PET-OMAD-S (machine-learned potential) predicts that BiPb (C2/m) (ε_biax = -1.6% in the (001) plane) (remark: doubtful: it relaxed to a cell whose proportions differ from the given one's by over 8%) has an energy relative to the unstrained cell of 2.989 meV/atom and a mean in-plane stress, positive in tension of -0.912 GPa.